DFT results

BaHf4Sc2Se12 [P-31m, trigonal]; r2SCAN+rVV10; bulk modulus: 36 GPa
BN2Ti4 [Cmcm, orthorhombic]; r2SCAN+rVV10; bulk modulus: 236 GPa